Within r2SCAN+rVV10, CuPtSe$_{2}$ (P4$_{2}$/mmc, no. 131) is found to have a formation enthalpy of -0.25 eV/atom.
K$_{4}$Na$_{2}$Co$_{2}$O$_{5}$ (P4$_{2}$/mnm, no. 136) was studied in r2SCAN+U, where its crystallographic density D$_{x}$ equals 2.81 g/cc and its formation energy with respect to competing phases equals 56 meV per atom.